First-principles data

r2SCAN with semicore states run on melt-quenched amorphous InGaZnO4 (quench rate 270 K/ps), O atom (bonded to 1 In and 3 Zn at 1.97 to 2.11 Å), pristine, quenched model 6 (remark: such values missed their lab check; a learned potential made the glass) finished: ¹⁷O quadrupolar coupling constant C_Q = 1.57 MHz